Simulation summary

formula  space group  system  method  cleavage energy E_cl [J m⁻²]
2H-WTe2  -  sheet, 4 layers  rev-vdW-DF2  0.35
SbGaSe2Te  Cm  sheet, 1 layer  PBE+D3(BJ)  0.32